Computed values

At the PET-OMat-S (machine-learned potential) level, the (001) surface plane of Cr$_{2}$As (chromium arsenide) (P4/nmm, #129) (6.2 Å slab) shows a surface formation energy of 1.00 J m⁻².
According to r2SCAN+rVV10, the (100) surface plane of Zr$_{5}$NO$_{2}$ (C2/c, #15) (10.1 Å slab) has a surface formation energy of 2.54 J m⁻².
At the r2SCAN+rVV10 level, the (001) surface plane of intermetallic Pt$_{8}$Ni (I4/mmm, #139) (7.7 Å slab) shows a surface formation energy of 2.48 J m⁻².
At the DFT-LDA level, the (110) surface plane of intermetallic W$_{3}$Cr (Fm$\bar{3}$m, #225) (4.4 Å slab) (remark: doubtful: it includes the strain energy of another functional's geometry) shows a surface formation energy of 3.38 J m⁻².
According to GGA-PBEsol, the (001) surface plane of GdBiO$_{4}$ (gadolinium bismuth oxide) (P2$_{1}$/c, #14) (7.7 Å slab) has a surface formation energy of 1.08 J m⁻².
At the HSE06 hybrid DFT level, the (110) surface plane of Fr$_{2}$ScInCl$_{6}$ (francium scandium indium chloride) (Fm$\bar{3}$m, #225) (7.7 Å slab) shows a surface formation energy of 0.09 J m⁻².
At the PET-MAD-S 1.6 (machine-learned potential) level, the (010) surface plane of Sc$_{3}$TaNb$_{2}$C$_{6}$ (scandium tantalum niobium carbide) (C2/m, #12) (9.5 Å slab) shows a surface formation energy of 3.09 J m⁻².
According to HSE06 hybrid DFT, the (100) surface of In2Ga2S5Se (C2) (4.6 Å film) has a surface formation energy of 0.29 J m⁻².
At the EAM (force field) level, the (10$\bar{1}$0) surface plane of intermetallic Au$_{2}$Ag$_{7}$ (P$\bar{6}$2m, #189) (6.9 Å slab) shows a surface formation energy of 1.01 J m⁻².
At the GGA-PBEsol level, the (11$\bar{2}$0) surface plane of intermetallic NiAgCu$_{2}$ (R$\bar{3}$m, #166) (5.2 Å slab) shows a surface formation energy of 1.67 J m⁻².
According to WC, the (11$\bar{2}$0) surface plane of ordered Mg$_{0.25}$Cd$_{0.5}$Hg$_{0.25}$Te (R3m, #160) (9.2 Å slab) (remark: doubtful: it includes the strain energy of another functional's geometry) has a surface formation energy of 0.29 J m⁻².
According to GGA-PBEsol, the (010) surface of Al3PAs2 (Imm2) (11.9 Å film) has a surface formation energy of 0.81 J m⁻².
At the GGA-PBEsol level, the (100) surface plane of intermetallic ZrRuAl (Cmcm, #63) (4.1 Å slab) shows a surface formation energy of 2.16 J m⁻².
At the GGA-PBEsol level, the (110) surface of LaCu2SnSb (P4/nmm) (6.6 Å film) (remark: doubtful: the cells may differ in a second way, such as a distortion that only some of them made, so their differences needn't come from the stated change) shows a surface formation energy of 0.98 J m⁻².
According to GGA-PBEsol, the (110) surface plane of intermetallic V$_{2}$In (I4/mmm, #139) (6.7 Å slab) has a surface formation energy of 2.04 J m⁻².
According to HSE06 hybrid DFT, the (110) surface plane of intermetallic Li$_{2}$PtAl (F$\bar{4}$3m, #216) (8.5 Å slab) (remark: doubtful: it includes the strain energy of another functional's geometry) has a surface formation energy of 1.10 J m⁻².
At the r2SCAN meta-GGA level, the (11$\bar{2}$0) surface plane of Cd$_{2}$ZnSSe$_{2}$ (P3m1, #156) (8.3 Å slab) shows a surface formation energy of 0.37 J m⁻².
According to vdW-DF3-opt2, the (10$\bar{1}$1) surface plane of AlB2-type scandium diboride (12.8 Å slab) (remark: doubtful: it includes the strain energy of another functional's geometry) has a surface formation energy of 2.66 J m⁻².
According to GGA-PBEsol, the (010) surface plane of intermetallic ScZr$_{2}$Bi (Cmcm, #63) (10.4 Å slab) has a surface formation energy of 0.79 J m⁻².
At the PET-OMat-S (machine-learned potential) level, the (11$\bar{2}$0) surface plane of intermetallic PtNi$_{6}$ (R$\bar{3}$m, #166) (3.8 Å slab) shows a surface formation energy of 2.22 J m⁻².
At the optPBE-vdW level, the (100) surface plane of Pb$_{3}$Sn$_{2}$S$_{3}$Se$_{2}$ (I4mm, #107) (8.4 Å slab) (remark: doubtful: it includes the strain energy of another functional's geometry) shows a surface formation energy of 0.33 J m⁻².
At the MS2 level, the (001) surface plane of CsZnI$_{3}$ (cesium zinc iodide) (C2/m, #12) (12.3 Å slab) (remark: doubtful: it includes the strain energy of another functional's geometry) shows a surface formation energy of 0.04 J m⁻².
According to HSE06 hybrid DFT, the (110) surface plane of Ti$_{3}$GaC (titanium gallium carbide) (C2/m, #12) (5.9 Å slab) (remark: doubtful: it includes the strain energy of another functional's geometry) has a surface formation energy of 2.57 J m⁻².
According to vdW-DF-cx, the (110) surface plane of intermetallic AuAl (P4/nmm, #129) (10.0 Å slab) (remark: doubtful: it includes the strain energy of another functional's geometry) has a surface formation energy of 0.92 J m⁻².